DFT results

* Al₂Ga₂N₂PSb [#38]: DFT (LDA) (remark: doubtful: it includes the strain energy of another functional's geometry) energy of mixing from Ga4N2PSb and Al4N2PSb in the Amm2 structure 4.103 meV/atom